First-principles data

1. Cu2AsBr (P3m1): optB88-vdW (remark: doubtful: it includes the strain energy of another functional's geometry) heat of formation -0.08 eV per atom
2. CrZnSSe (Cm): MACE-MPA-0 (machine-learned potential) (remark: not the ground state; doubtful) heat of formation -0.50 eV per atom
3. Cr3Si-type Ti3Hg: WC heat of formation -0.26 eV per atom
4. Ru7Rh2Pt5 (P3m1): MACE-MPA-0 (machine-learned potential) heat of formation 0.01 eV per atom
5. CSi11 (Cm): DFT (PBE) heat of formation 0.11 eV per atom
6. Sn2HfZrO6 (P4/mmm): DFT (PBE) heat of formation -2.39 eV per atom
7. SbAsF6 (Pm): PBE+D3(BJ) heat of formation -2.21 eV per atom
8. Zn2SnSe2Te (I4/mmm): PET-OMat-S (machine-learned potential) heat of formation -0.26 eV per atom